{"compound": "Ti3Ir2NiGa3", "space_group": "P-62m", "method": "PBEsol", "ΔHf [eV per atom]": -0.8}
{"compound": "LaAgCu", "space_group": "#12", "method": "r2SCAN", "ΔHf [eV per atom]": -0.2}
{"compound": "Nb₃WMo₈", "space_group": "#71", "method": "r2SCAN", "ΔHf [eV per atom]": -0.1}
{"compound": "BaSr₃Zr₂S₄Te₄", "space_group": "#38", "method": "PET-OMat-S+D3(BJ) (machine-learned potential)", "ΔHf [eV per atom]": -1.7}
{"compound": "Zr2PdAl", "space_group": "P4/mmm", "method": "PBEsol", "ΔHf [eV per atom]": -0.6}
{"compound": "ScCr₂W₃", "space_group": "#8", "method": "PET-OMat-S (machine-learned potential)", "ΔHf [eV per atom]": 0.1}
{"compound": "NbW₂Pt₂Si₆", "space_group": "#8", "method": "r2SCAN", "ΔHf [eV per atom]": -0.2}
{"compound": "β′-MoO3", "space_group": "P21/c", "method": "PBEsol", "ΔHf [eV per atom]": -2.0, "lab value": "MoO3 (molybdite, Pnma): formation enthalpy -745.2 kJ/mol (298 K)"}